LaPdSnGe2 (P4mm) by DFT (PBEsol) => density 7.90 g/cm³, states at Fermi level 0.28 per eV per atom
ordered B$_{2}$Se$_{2.5}$S$_{0.5}$ (P2$_{1}$/m, No. 11) by r2SCAN+rVV10 => density 3.28 g/cm³, energy above competing phases 72 meV/atom, cohesive energy 4.35 eV/atom
Fe$_{2}$AgKTe$_{4}$ (P2, No. 3) by r2SCAN linear response => Curie-Weiss temperature by linear response -1602 K
Pd$_{2}$PbO$_{6}$ (P-31m, No. 162) by the Wannier-Mott model (on r2SCAN's masses and permittivity) => binding energy of the exciton by the Wannier-Mott model 0.159 eV, radius of the exciton by the Wannier-Mott model 5.9 Å
Zn$_{2}$SiS$_{4}$ (Fd-3m, No. 227) by hybrid DFT (HSE06) => volume 17.9 Å³ per atom
CdCl2-type nickel(IV) oxide by DFT (r2SCAN) => formation energy -0.89 eV per atom
Lu$_{3}$BC$_{3}$ (P4/mmm, No. 123) by DFT (r2SCAN) => density 9.79 g/cm³, energy above competing phases 5 meV/atom, cohesive energy 6.64 eV/atom, states at Fermi level 0.24 per eV per atom
CdKP (P-6m2, No. 187), element: K by r2SCAN, harmonic => root-mean-square displacement of K along one axis at 298 K by r2SCAN 0.151 Å